Simulation summary

[r²SCAN+U] rhombohedral Ba4Mn3SnO12 [R-3m]: computed minimum direct energy gap = 2.20 eV
[r²SCAN+D4] monoclinic NH3SO2 [C2]: computed minimum direct energy gap = 4.21 eV
[r2SCAN meta-GGA] tetragonal Ba3FeO5 [I4/mcm]: computed minimum direct energy gap = 0.38 eV
[r2SCAN meta-GGA] orthorhombic RbCuO [Cmcm]: computed minimum direct energy gap = 1.28 eV
[HSE06 hybrid DFT] hexagonal BaTiS3 [P6_3/mmc]: computed minimum direct energy gap = 0.32 eV [expt.: BaTiS3 (hexagonal, P63cm): band gap 0.3 eV (approximate value)]
[r2SCAN meta-GGA] tetragonal MnAlSi [I4mm], spin-paired calculation: computed minimum direct energy gap = 1.13 eV
[r²SCAN+rVV10] tetragonal Sr2NbMoO6 [I4/m]: computed minimum direct energy gap = 0.69 eV
[PBE0] monoclinic LiPO2F2 [Cc]: computed minimum direct energy gap = 8.74 eV, volumetric mass density = 2.22 g/cm³, E_hull (compound itself excluded from the hull) = -13 meV/atom